Calculated properties

the Mg2ZnSi(010) surface in Amm2, No. 38 (thickness t = 7.8 Å) was studied in GGA-PBEsol, where its workfunction equals 4.06 eV.
A (010) film of Nb3Ru (~9 Å thick ({110} of the parent cubic lattice), outermost Nb replaced by Ta) was studied in LDA, where its workfunction equals 4.84 eV.
Within LDA, the ordered NiGe0.5Si0.5(001) surface in P21/m, No. 11 (thickness t = 5.7 Å) is found to have a workfunction of 4.31 eV.
Within SOGGA, the (11-20) surface of YZrP2 in R-3m (13.3 Å film) is found to have a workfunction of 3.60 eV.
Within GGA-PBEsol, a (001) film of neodymium monotelluride (approx. thickness 10 Å, Mn instead of the outermost Nd) is found to have a workfunction of 4.45 eV.
the Sc5SbTe4(100) surface in I4/m, No. 87 (thickness t = 9.2 Å) was studied in LDA, where its workfunction equals 3.63 eV.
Within r2SCAN+D3(BJ), the La4Ir2Rh(001) surface in C2/m, No. 12 (thickness t = 12.6 Å) is found to have a workfunction of 2.73 eV.
Within GGA-PBEsol, As at the Se position (AsSe) (site 2 of 6) in a sheet of ScBi2SbSe6 (1 out of 24) (remark: doubtful) is found to have a workfunction of 5.76 eV.
A sheet of Nb2Te in P4/nmm, No. 129 (2-layer slab) was studied in r2SCAN+D3(BJ)-ATM, where its workfunction equals 3.85 eV.
the Ba2O(100) surface in P4/nmm, No. 129 (thickness t = 7.6 Å) was studied in GGA-PBEsol, where its workfunction equals 2.08 eV.
A (100) film of LaBi3 (~9 Å thick ({110} of the parent tetragonal lattice), outermost Bi replaced by Sb) was studied in GGA-PBEsol, where its workfunction equals 3.66 eV.
Within LDA, the MgAgBi(001) surface in P4/nmm, No. 129 (thickness t = 6.9 Å) (remark: doubtful) is found to have a workfunction of 3.63 eV.
the Sc2In3GaN6(100) surface in C2/m, No. 12 (thickness t = 4.8 Å) was studied in r2SCAN+SOC (remark: doubtful), where its workfunction equals 3.98 eV.
the RuFeIrSi(110) surface in F-43m, No. 216 (thickness t = 6.2 Å) was studied in r2SCAN+rVV10, where its workfunction equals 4.90 eV.
Within r2SCAN+rVV10, the Nb2Au(100) surface in P4/nmm, No. 129 (thickness t = 10.1 Å) is found to have a workfunction of 3.85 eV.
the PoSe3(001) surface in Im-3m, No. 229 (thickness t = 11.7 Å) was studied in r²SCAN (remark: doubtful: the k-mesh, or the interpolation on it, may be too coarse), where its workfunction equals 5.11 eV.
Within HISS, the (110) surface of Ir2NiGe4 in C2/m (10.1 Å film) is found to have a workfunction of 4.81 eV.
The (101) surface of Fe2Ir3Zn in P4/mmm (10.4 Å film) was studied in LDA, where its workfunction equals 4.45 eV.
Within GGA-PBEsol, the Nb3V(110) surface in Fm-3m, No. 225 (thickness t = 9.1 Å) is found to have a workfunction of 4.64 eV.
Within GGA-PBEsol, Cl at the F position (ClF) in a sheet of titanium(I) fluoride (1 out of 18) is found to have a workfunction of 4.12 eV.
the MgSc6Cu5(010) surface in Cmmm, No. 65 (thickness t = 6.9 Å) was studied in GGA-PBEsol, where its workfunction equals 3.49 eV.
Within GGA-PBEsol, a (0001) film of Ta2WCo9 (about 12 Å thick ({111} on the underlying cubic axes), with Rh for the outermost Co) is found to have a workfunction of 5.26 eV.
the pyrite-type palladium dinitride(001) surface (thickness t = 12.1 Å) was studied in mBEEF, where its workfunction equals 4.32 eV.
Within r²SCAN, I at the S position (I_{S}) (site 2 of 3) in a sheet of MoVS3Se (with 8.33% iodine) (remark: doubtful) is found to have a workfunction of 5.98 eV.
The (110) surface of CoNiCuAl in F-43m (7.9 Å film) was studied in r²SCAN (remark: doubtful), where its workfunction equals 4.76 eV.
the Au2Zn2In(100) surface in P4/mbm, No. 127 (thickness t = 11.7 Å) was studied in rev-vdW-DF2, where its workfunction equals 4.75 eV.
A (100) film of LaPdSb2 (approx. thickness 9 Å, As instead of the outermost Sb) was studied in optPBE-vdW, where its workfunction equals 3.84 eV.
the MnGe2(101) surface in I4/mcm, No. 140 (thickness t = 13.2 Å) was studied in optB86b-vdW (remark: doubtful), where its workfunction equals 4.64 eV.
the MnAl6Si2(10-10) surface in P-62m, No. 189 (thickness t = 11.8 Å) was studied in LDA, where its workfunction equals 3.84 eV.
Within HSE, the Au5Ag4Al(110) surface in P4/mmm, No. 123 (thickness t = 4.2 Å) is found to have a workfunction of 4.63 eV.
the Co2Pd(10-10) surface in P-62m, No. 189 (thickness t = 15.5 Å) was studied in HSEsol, where its workfunction equals 4.40 eV.
the Mg2LaAu4Zn(11-20) surface in R-3m, No. 166 (thickness t = 4.5 Å) was studied in GGA-PBEsol, where its workfunction equals 3.91 eV.